First-principles data

CrRh2Sn [#139], -1% [110] uniaxial strain; r2SCAN; average strain perpendicular to the loading direction 0.267 %
TaTi3Si4 [Pm]; r2SCAN; mean distance d_avg of the 7 nearest atoms from the Ta site 2.640 Å
ordered Sn0.25Si0.25Ge0.5 [#115], -1.5% equibiaxial strain in (001); HSE06; calculated direct band gap 0.821 eV
RbVCl3 [#194]; MACE-MPA-0 (machine-learned potential) (remark: not the ground state); max. Γ phonon freq. (computed cell) 255.8 cm^-1
LiLuS2 [#164]; PBEsol; cell volume per atom 19.0 Å³/atom
MoAg3 [Pmmm]; PET-OMat-S (machine-learned potential); min. optical phonon freq. at Γ (imag. as negative) 64.95 cm^-1
MgPd2Ag3 [#191]; r2SCAN; min. optical phonon freq. at Γ (imag. as negative) -60.99 cm^-1
Ba2GeSiN4 [#82]; MACE-MPA-0+D3(BJ) (machine-learned potential) (remark: without LO-TO splitting); highest optical phonon frequency at Γ 836 cm^-1
LiScNiPb [F-43m]; PBEsol; bulk modulus K 90 GPa
Pb3Ta2O8 [#166]; r2SCAN; E_f -2.16 eV/atom
MnFeCoNi [#119]; PET-OMat-S (machine-learned potential); max. Γ phonon freq. (computed cell) 286.9 cm^-1; mixing enthalpy with respect to I-4m2 Mn2CoNi and I-4m2 Fe2CoNi 7.413 meV per atom
YAgSi [P63mc]; PET-OMAD-S (machine-learned potential); min. optical phonon freq. at Γ (imag. as negative) 84.78 cm^-1